| Crystal | Symmetry | System | Method | Remark | Result |
|---|---|---|---|---|---|
| zinc-blende boron nitride | - | Se on the N site (SeN) | r²SCAN with HSE06 band edges | a further charge may be stable; this method missed its lab check | most positive thermodynamically stable charge state 1 e; lowest thermodynamically stable charge state 0.00 e |
| Mo | Im-3m | Ta-O pair (Ta on Mo's site and interstitial O), 108-site supercell, 2.12 Å apart, sharing 2 host neighbours, O beside 3 Mo | PBEsol on rescaled r²SCAN geometries | not checked against measurements | binding energy E_b (positive values indicate an attractive interaction) 0.277 eV |
| Cl at the Σ5 (310)/[001] symmetric tilt GB in body-centred cubic W | - | one solute atom per 0.79 nm² | RPBE | only its sign in r2SCAN was checked against measurements | change in Griffith work of interfacial separation per solute atom (Rice-Wang, negative if embrittling), solute kept at the site where cleavage finds it -5.14 eV |
| bare anatase-phase TiO2 (101) substrate | - | surface Ti atom (bonded to 5 O, and to C of the adsorbate; 0.4 Å below the adsorbate-free surface's top heavy atom; one of 2 alike) beside the adsorbed product of the step AlMe2* → AlMe* + Me* (earlier: AlMe3 monomer dissociates at its bond to Me), coverage 0.86 per nm² | PBEsol ΔSCF on r²SCAN+rVV10 geometries | its lab check passed, but had no case like this; its calibration, in a metal, may not carry over; the product may have lower forms; less sure for a transition metal in a compound | E_B(Ti 2p3/2) (adsorbate-free surface E_vac = 0, calibrated to one experimental line) 462.50 eV |
| clean cubic TaN(100) in a distorted geometry | - | Si atom (bonded to 3 Cl, and to Ta of the surface) of intact adsorbed Si2Cl6, coverage 0.65 per nm² | r²SCAN ΔSCF on r²SCAN+rVV10 geometries | its lab check passed, but had no case like this; the thin slab distorts; the surface is metastable, as it has a lower form; partly dissociated, with a bond stretched by over 18%; the slab is probably too thin, so it may be 0.4 eV off | BE(Si 2p3/2) relative to the Fermi edge with single-line experimental calibration 102.02 eV |
| hafnium zirconate (HfZrO4) | No. 7 | Ta on the Hf site complexed with Mg on the Hf site (TaHf–MgHf), polar orthorhombic phase, Hf and Zr in alternate (001) planes, charge -2, spin 1/2, about C1 symmetry, nucleus: O with 1 Ta at 2.01 Å and 2 Zr at 2.07 to 2.15 Å, 2.01 Å from the atom with the most spin | DD-PBE0 on HSE06 geometries | - | isotropic hyperfine interaction with the oxygen-17 nucleus 2.86 MHz; electron–nuclear dipolar coupling constant T for ¹⁷O (A∥ = A_iso + 2T) -2.55 MHz; Voronoi atomic spin population ρ 0.023 electrons |
| gaseous AuCl | - | name: gold monochloride | binary-encounter-Bethe (BEB) theory on Hartree-Fock orbitals with an ωB97M-V threshold | not checked against measurements; its ionization threshold is unsure | electron-impact total ionization cross section (TICS) at 12 eV 0.540 Å² |
| SiHMe3 adsorbed on bare monoclinic HfO2(001) | - | coverage 0.95 per nm², intact | HSE06-D3//r²SCAN+rVV10 | not checked against measurements; the surface is metastable, as it has a lower form; at best metastable, as a reacted form is lower in r2SCAN+rVV10 | adsorption energy (negative if bound) -1.13 eV |